Computed values

Within r2SCAN, KSc3Hf2N6 (P-3m1) is found to have a V/N of 12.6 Å3/atom.
Li2HfNb6O11 (P-3m1) was studied in r2SCAN0, where its V/N equals 12.0 Å3/atom.